| Compound | Case | Method | Remark | Share of the conduction band edge on Re [%] | Spin splitting of the conduction band edge (minority minus majority) [eV] |
|---|---|---|---|---|---|
| 2H-MoS2 (P63/mmc) with Re on 3.12% of the Mo sites (5.8×10²⁰ cm⁻³) | bulk layered crystal, periodic array of neutral dopants, at the undoped r2SCAN+rVV10 lattice, no spin-orbit coupling | LAK on r²SCAN+rVV10 geometries | not checked against measurements | 6.5 | 0.026 |